First-principles data

HoHg3 intermetallic (P63/mmc) by r2SCAN -> E_form -0.4 eV/atom
CdGa4Sb4S (R3m) by r2SCAN -> average volume per atom 28 Å³/atom
YZn8In7Al8O32 (C2/m), (110) surface by r2SCAN -> surface formation energy 1.5 J/m^2
weberite strontium pyroantimonate by r²SCAN+rVV10 -> modulus of elasticity in shear 90 GPa, E-modulus 225 GPa
Sr3CoON2 (P4/mmm) by r2SCAN -> site magnetic moment (max.) 2.06 μB, saturation magnetization 0.00 T, energetic preference for ferromagnetism over the lowest-lying alternative ordering -13 meV per magnetic atom
Hf2Zn3Al intermetallic (R-3m) by r2SCAN -> E_form -0.4 eV/atom
CoAl5 intermetallic (I4/mcm), (100)-oriented surface, no spin by PBEsol -> work function Φ 4.2 eV
LaTa2Ge2 (I4/mmm) by r²SCAN+rVV10 -> average volume per atom 20 Å³/atom
Al2CTe (I-42d) by HSE06 -> computed min. direct gap 1.40 eV, computed band gap with SOC 1.27 eV
calcium hafnium nitride CaHf2N3 (Pnma) by r2SCAN -> incompressibility 209 GPa
potassium indium telluride KInTe2 (I4/mcm) by r²SCAN+rVV10 -> Debye average elastic wave velocity (vm) 1.83 km s⁻¹, maximum sound velocity over all directions 3.49 km s⁻¹, minimum acoustic velocity v_min over all propagation directions 1.49 km s⁻¹, polycrystalline acoustic impedance 14.2 MRayl, minimum lattice thermal conductivity at room temperature (Cahill model) 0.32 W/m·K
ScRhAl intermetallic (Pnma), (210)-oriented surface by r2SCAN -> surface formation energy 1.5 J/m^2
silver plumbite (Ag2PbO2) (C2/c) by r²SCAN+rVV10 -> E_form -0.6 eV/atom
SnGeO4 (I41md), neutral vacant O site, O-rich by HSE06 -> formation enthalpy 4.3 eV
ZrPd6Zn intermetallic (P4/mmm) by r2SCAN -> average volume per atom 15 Å³/atom
diopside (CaMgSi2O6) (C2/c) by time-dependent r²SCAN -> energy loss at the strongest EEL peak by time-dependent density functional theory 23.6 eV
copper palladium telluride Cu2PdTe6 (P-31m), neutral vacant Te site by r²SCAN+rVV10 -> vacancy-induced change in total magnetic moment 0.00 μB
LaMo2SbO9 (C2/c) by HSE06 -> average volume per atom 17 Å³/atom
Sc6As2S(203) (C2/m) by r2SCAN -> surface formation energy 1.1 J/m^2
Mg3Au2Ga3 intermetallic (Cmcm) by r2SCAN -> E_form -0.4 eV/atom
ZnSn7Nb8O28 (C2) by r²SCANh -> computed energy band gap 2.9 eV
Ca16HfGe15N32 (I-4) by r²SCANh -> E_form -0.8 eV/atom
nickel oxide Ni5O6 (C2/m), (10-1)-oriented surface by RPBE -> H adsorption energy (RPBE) -0.69 eV
barium indium nitride Ba3InN (P4/mbm), (101)-oriented surface by r2SCAN -> work function Φ 2.2 eV